Calculated properties

1. YFePdSi2 [I-4m2]: r2SCAN largest spin moment within a sphere 2.30 μB
2. O$_{6}$PaSr$_{2}$Yb [#166]: r2SCAN electrons per atom (filled shells, Pa 5f) 1.6, band centre from the valence band top (filled shells, Pa 5f) -2.49 eV, electrons per atom (filled shells, O 2p) 4.9, band centre from the valence band top (filled shells, O 2p) -2.69 eV
3. FrH$_{5}$K$_{4}$ [#12]: r2SCAN+rVV10 formation energy -0.27 eV per atom
4. CoO$_{6}$Ra$_{2}$Re [#225]: r2SCAN+U energy above hull 31 meV/atom, density 9.49 g/cm³, formation energy with spin-orbit coupling -2.327 eV/atom
5. Ba$_{2}$LaO$_{6}$Ta [#148]: GW (G₀W₀@r2SCAN) calculated least direct gap 5.71 eV, quasiparticle weight at valence top 0.76, quasiparticle weight at conduction bottom 0.82, calculated band gap with spin-orbit coupling 5.57 eV, calculated least direct gap with spin-orbit coupling 5.71 eV
6. BaLiS$_{3}$Y [#63]: r2SCAN bulk modulus 52 GPa
7. C$_{16}$H$_{14}$MnN$_{3}$O$_{4}$ [#2]: r2SCAN+rVV10 calculated band gap 2.52 eV
8. Al$_{2}$InPdPt$_{2}$Zr$_{3}$ [#38]: r2SCAN interband ε2 (0.5 eV) 14, interband ε2 (0.75 eV) 24, interband ε2 (1 eV) 35, interband ε2 (1.25 eV) 25, interband ε2 (1.5 eV) 25, interband ε2 (2 eV) 32
9. H$_{2}$ILiSe [#51]: r2SCAN+rVV10 shifted to the HSE06 gap onset of direct absorption at 1 per μm 4.61 eV, calculated onset above band gap 0.35 eV, onset of direct absorption at 10 per μm 4.79 eV, direct absorption at 589 nm 0.00 per μm, efficiency of an ideal solar cell 0.5 μm thick by direct absorption 0.0 %
10. Ba$_{3}$MnO$_{9}$Ti$_{2}$ [#186]: r2SCAN+U shifted to the HSE06 gap refractive index at 589 nm (across c) 2.29, refractive index at 589 nm (along c) 2.31
11. Pd$_{5}$Pt$_{5}$Ta$_{2}$ [#12]: r2SCAN states at Fermi level with spin-orbit coupling 0.48 per eV per atom
12. Ni5PtAl2 [Pbam]: r2SCAN formation energy -0.50 eV per atom